DFT results

formula; symmetry; theory; E_f [eV/atom]; measured
FLuSe; Pmmn, No. 59; r2SCAN+D4; -3.0; -
beryllium chromate; P3121, No. 152; r²SCAN; -2.1; -
Na3PaTe4; Cmmm, No. 65; r2SCAN+rVV10; -1.1; -
Sc3N2S; P63/mmc; r²SCAN; -2.1; -
B4CrTi; Immm, No. 71; r²SCAN; -0.7; -
thallium bismuth sulfide; R3m, No. 160; optB86b-vdW; -0.5; -
NNaZn; P42/mmc, No. 131; r²SCAN; 0.0; -
cubic Laves phase CaNi2; -; r²SCAN; -0.1; -
NaSCN; R3m; r²SCAN; -0.4; NaSCN (thiocyanate, Pnma): formation enthalpy = -41.73 kcal/mol (298 K)
AgSr2; I4/mmm, No. 139; r2SCAN+rVV10; -0.1; -
CuSe3TlZr; Cmcm, No. 63; r2SCAN+rVV10; -1.0; -
hafnium nitride chloride; R-3m, No. 166; r2SCAN+rVV10; -2.2; -